Computed values

HSE06 predicts that interstitial hydrogen in amorphous indium zinc oxide (In:Zn = 1:2) (156-atom supercell, sample 5) (remark: a learned potential made the glass; the activation energy is too high, to judge by measurements) has an effective long-range hopping barrier with the deepest site as energy zero, charge +1 of 1.34 eV.

HSE06 (relaxed in HSE06) gives interstitial hydrogen in low-density amorphous InGaZnO4 (5.24 g/cm³) (168-atom supercell, sample 7) (remark: a learned potential made the glass; the activation energy is too high, to judge by measurements) an effective long-range hopping barrier with the deepest site as energy zero, charge +1 of 1.43 eV.

DD-PBE0 predicts that interstitial hydrogen in amorphous gallium zinc oxide (Ga:Zn = 2:1) (168-atom supercell, sample 7) (remark: a learned potential made the glass; the activation energy is too high, to judge by measurements) has an effective long-range hopping barrier with the deepest site as energy zero, charge +1 of 1.33 eV.

HISS gives interstitial hydrogen in amorphous indium zinc oxide (In:Zn = 5:1) (174-atom supercell, sample 5) (remark: a learned potential made the glass; the activation energy is too high, to judge by measurements) an effective long-range hopping barrier with the deepest site as energy zero, charge +1 of 1.44 eV.

HISS predicts that a-In-Ga-Zn-O (In:Ga:Zn = 4:1:1) containing an H_i defect (174-atom supercell, sample 6) (remark: a learned potential made the glass; the activation energy is too high, to judge by measurements; the highest saddle's energy is only estimated) has an effective long-range hopping barrier with the deepest site as energy zero, charge +1 of 2.02 eV.

DD-PBE0 gives interstitial hydrogen in amorphous indium zinc oxide (In:Zn = 1:1) (162-atom supercell, sample 7) (remark: a learned potential made the glass; the activation energy is too high, to judge by measurements) an effective long-range hopping barrier with the deepest site as energy zero, charge +1 of 1.19 eV.

HISS gives a-In-Ga-Zn-O (In:Ga:Zn = 1:3:2) containing an H_i defect (168-atom supercell, sample 5) (remark: a learned potential made the glass; the activation energy is too high, to judge by measurements; the highest saddle's energy is only estimated) an effective long-range hopping barrier with the deepest site as energy zero, charge +1 of 1.56 eV.

DD-PBE0 predicts that oxygen vacancy in amorphous indium–gallium oxide (In:Ga atomic ratio 1:2) (180-atom supercell, sample 4) (remark: a learned potential made the glass; not checked against measurements; corrected for the glass's own relaxation) has an effective long-range hopping barrier with the deepest site as energy zero, charge +2 of 1.42 eV.

DD-PBE0 gives an O vacancy in amorphous In-Ga-Zn oxide (In:Ga:Zn = 1:4:1) (174-atom sample no. 8) (remark: a learned potential made the glass; not checked against measurements) an effective long-range hopping barrier with the deepest site as energy zero, charge +2 of 1.44 eV.

HISS gives interstitial H in amorphous In-Zn oxide (In:Zn = 1:5) (150-atom sample no. 2) (remark: a learned potential made the glass; the activation energy is too high, to judge by measurements) an effective long-range hopping barrier with the deepest site as energy zero, charge +1 of 1.39 eV.

DD-PBE0 predicts that V_O in a-In-Ga-Zn-O (In:Ga:Zn = 3:1:1) (168-atom supercell, sample 4) (remark: a learned potential made the glass; not checked against measurements; the highest saddle's energy is only estimated) has an effective long-range hopping barrier with the deepest site as energy zero, charge +2 of 1.23 eV.

HSE06 predicts that a-In-Ga-Zn-O (In:Ga:Zn = 5:1:6) containing an H_i defect (162-atom supercell, sample 5) (remark: a learned potential made the glass; the activation energy is too high, to judge by measurements) has an effective long-range hopping barrier with the deepest site as energy zero, charge +1 of 1.08 eV.

HISS gives interstitial hydrogen in amorphous indium gallium oxide (In:Ga = 3:1) (180-atom supercell, sample 6) (remark: a learned potential made the glass; the activation energy is too high, to judge by measurements; the highest saddle's energy is only estimated) an effective long-range hopping barrier with the deepest site as energy zero, charge +1 of 1.11 eV.

r²SCAN gives a-In-Ga-Zn-O (In:Ga:Zn = 4:2:3) containing an H_i defect (168-atom supercell, sample 5) (remark: a learned potential made the glass; the activation energy is too high, to judge by measurements) an effective long-range hopping barrier with the deepest site as energy zero, charge +1 of 1.55 eV.

HSE06 predicts that V_O in a-In-Ga-Zn-O (In:Ga:Zn = 2:1:3) (162-atom supercell, sample 7) (remark: a learned potential made the glass; not checked against measurements) has an effective long-range hopping barrier with the deepest site as energy zero, charge +2 of 1.49 eV.

HISS predicts that a-In-Ga-Zn-O (In:Ga:Zn = 3:1:2) containing an H_i defect (averaged over samples) (remark: a learned potential made the glass; the activation energy is too high, to judge by measurements) has an effective long-range hopping barrier with the deepest site as energy zero, charge +1 of 1.34 eV.

HSE06 (relaxed in HSE06) gives interstitial hydrogen in amorphous gallium zinc oxide (Ga:Zn = 1:1) (162-atom supercell, sample 3) (remark: a learned potential made the glass; the activation energy is too high, to judge by measurements; the highest saddle's energy is only estimated) an effective long-range hopping barrier with the deepest site as energy zero, charge +1 of 1.41 eV.

HSE06 (relaxed in HSE06) gives interstitial hydrogen in amorphous gallium zinc oxide (Ga:Zn = 1:2) (156-atom supercell, sample 1) (remark: a learned potential made the glass; the activation energy is too high, to judge by measurements) an effective long-range hopping barrier with the deepest site as energy zero, charge +1 of 1.24 eV.

r²SCAN gives oxygen vacancy in amorphous indium–gallium oxide (In:Ga atomic ratio 1:1) (180-atom supercell, sample 4) (remark: a learned potential made the glass; not checked against measurements; corrected for the glass's own relaxation) an effective long-range hopping barrier with the deepest site as energy zero, charge +2 of 1.51 eV.

r²SCAN gives V_O in a-In-Ga-Zn-O (In:Ga:Zn = 1:1:2) (162-atom supercell, sample 6) (remark: a learned potential made the glass; not checked against measurements) an effective long-range hopping barrier with the deepest site as energy zero, charge +2 of 1.21 eV.

DD-PBE0 gives a-In-Ga-Zn-O (In:Ga:Zn = 5:1:3) containing an H_i defect (168-atom supercell, sample 3) (remark: a learned potential made the glass; the activation energy is too high, to judge by measurements) an effective long-range hopping barrier with the deepest site as energy zero, charge +1 of 1.43 eV.

r²SCAN predicts that interstitial hydrogen in amorphous gallium zinc oxide (Ga:Zn = 5:1) (174-atom supercell, sample 2) (remark: a learned potential made the glass; the activation energy is too high, to judge by measurements) has an effective long-range hopping barrier with the deepest site as energy zero, charge +1 of 0.92 eV.

DD-PBE0 predicts that interstitial H in non-crystalline Ga2O3 (180-atom supercell, sample 1) (remark: a learned potential made the glass; the activation energy is too high, to judge by measurements) has an effective long-range hopping barrier with the deepest site as energy zero, charge +1 of 1.54 eV.

HISS gives a-In-Ga-Zn-O (In:Ga:Zn = 1:3:6) containing an H_i defect (154-atom supercell, sample 6) (remark: a learned potential made the glass; the activation energy is too high, to judge by measurements) an effective long-range hopping barrier with the deepest site as energy zero, charge +1 of 1.25 eV.